- Cd₃Zn₂Se₂Te₃ in Cm, point defect Hg(Cd) (next to 4 Se), 1/9 substitution: MS-PBEl (remark: doubtful: it includes the strain energy of another functional's geometry) substitution energy 0.8 eV
- ZrTaSn₂S₈ in P2/m, point defect Sb(Sn) (site 2 of 2), 1/4 substitution: rVV10 substitution energy 1.0 eV